Calculated properties

formula  space group  theory  400–700 nm absorption cross section per volume of a sphere in water in the small-particle limit [μm²/μm³]  700–1350 nm absorption cross section per volume of a sphere in water in the small-particle limit [μm²/μm³]
HfZrPd4Ga2  P-6m2  r2SCAN meta-GGA  11  9.4